TaTiO<sub>4</sub> [Cmmm, orthorhombic], (010) surface plane, t<sub>film</sub> = 3.4 Å; PBE; E<sub>vac</sub> − E<sub>VBM</sub> 5.53 eV